Calculated properties

Ga4BAs4Sb in R3m, (11-20) surface, 3.9 Å film; HISS; valence band maximum below the vacuum level 5.95 eV